First-principles data

Q: What does DFT-r2SCAN give for La2Y2Mg [C2/m]?
A: The calculated band gap is 0.00 eV.

Q: What does DFT-HSE06 give for monoclinic C8H9NS [P21/c]?
A: The calculated band gap is 4.07 eV.

Task: estimate the DFT-HSE06 result for orthorhombic Al1 Cs1 Ge1 Se3 [Cmcm].
Answer: calculated band gap 1.29 eV

Q: What does r²SCAN+U+rVV10 give for hexagonal Cr2 Cs3 I9 [P63/mmc]?
A: The calculated band gap is 1.10 eV.

Task: estimate the DFT-HSE06 result for monoclinic Ge2 Ni1 Ti2 [C2/m].
Answer: calculated band gap 0.00 eV

Task: estimate the DFT-HSE06 result for BiMg2MnO6 [Cmcm].
Answer: calculated band gap 3.51 eV

Task: estimate the DFT-HSE06 result for monoclinic Ba2 Cr1 Se6 Ta1 [C2/m].
Answer: calculated band gap 1.14 eV

Q: What does DFT-HSE06 give for monoclinic As1 O5 Te1 [C2/c]?
A: The calculated band gap is 0.00 eV.